DFT results

At the DFT (PBEsol) level, IrSiTe (P21/c) shows a lowest optical phonon at the zone centre (negative if imaginary) of 89.63 cm⁻¹.